Calculated properties

We ran HSE06 on Pd on In's site in amorphous In2O3 (mean over sites) (remark: this method failed its lab check; a learned potential made the glass; only 2 of 6 sites gave a value) and found that its (2−/3−) defect level above the top of the valence band is 3.40 eV and its (2−/3−) defect level below the bottom of the conduction band is -1.34 eV.
We ran r2SCAN on amorphous Sb21Ge12Se50Te17 (remark: a learned potential made the glass) and found that its static relative permittivity εr is 20.851.
We ran r2SCAN+rVV10 on a-Ti–Pb–Nb–O (28.8 at.% Ti, 2.7 at.% Pb, 2.4 at.% Nb and 66.2 at.% O) (remark: a learned potential made the glass; this method failed its lab check; its conductivities tend to be low) and found that its κAF(300 K) is 1.08 W/m·K and its α(300 K) is 0.417 mm²/s.
We ran r2SCAN+rVV10 on a-AlYO (atomic ratio Al:Y:O = 25:15:60) (remark: a learned potential made the glass) and found that its harmonic vibrational heat capacity per unit mass at 500 K is 0.724 J/(g K) and its harmonic vibrational heat capacity per unit mass at 600 K is 0.756 J/(g K).